tetragonal W₅Mo₄ (I4/mmm), -1% (100) biaxial strain
functional: PET-OMAD-S (machine-learned potential)
remark: without LO-TO splitting
highest zone-center phonon: 253 cm-1

D022 VNi₃, +0.75% (001) biaxial strain
functional: PBEsol
remark: without LO-TO splitting
highest zone-center phonon: 271 cm-1